r2SCAN+D3(BJ) gives a (100) slab of tetragonal MgTiZn (P4/nmm, tetragonal) (7.9 Å film) a calculated Eg of 0.00 eV.

r2SCAN+rVV10 gives tetragonal CaLa₂CoBi (P4/mmm, tetragonal) a density of states within about 0.4 eV of the Fermi energy of 0.535 states/eV per atom.

WC predicts that a (101) slab of tetragonal MnFe₂F₈ (I4̄2m, tetragonal) (8.7 Å film) (remark: not the ground state; doubtful: the result may owe much to the strain of another method's geometry) has a calculated Eg of 0.00 eV.

OFR2 predicts that monoclinic FrAgF₅ (C2/m, monoclinic) has a density of states within about 0.2 eV of the Fermi energy of 0.077 states/eV per atom.

DFT (r2SCAN) predicts that a (010) slab of orthorhombic ordered Hf₀.₅Ti₀.₅N (Pmmn, orthorhombic) (4.4 Å film) has a density of states within about 0.2 eV of the Fermi energy of 0.427 states/eV per atom.

DFT (r2SCAN) gives the (11-20) surface of B5PAs3Sb (R3m) (6.8 Å film) a calculated Eg of 0.65 eV.

DFT (r2SCAN) gives monoclinic Ca₂MnV₂O₈ (C2/m, monoclinic) a volume per atom of 11.7 Å3/atom.

hybrid DFT (HSE06) gives a (001) slab of monoclinic Mg₂La₈In (C2/m, monoclinic) (7.6 Å film) an E_vac − EF of 2.95 eV.

DFT (PBEsol) gives Hf4Ir3Cu (I4/mmm) a C33 of 179.9 GPa, a C44 of 68.20 GPa and a polycrystalline Poisson's ratio ν (Hill average) of 0.387.

SevenNet-l3i5 (machine-learned potential) gives rhombohedral SrPtO₃ (R3̄, rhombohedral) an E_f of -1.47 eV atom⁻¹.

HISS+SOC predicts that a (0001) slab of trigonal YF₃ (P3̄c1, trigonal) (6.9 Å film) has a valence band maximum below the vacuum level of 11.22 eV.

r2SCAN+SOC gives a 2D form of monoclinic TaMoSe₄ (Cm, monoclinic) (1 layer) a conduction band minimum below the vacuum level of 5.27 eV.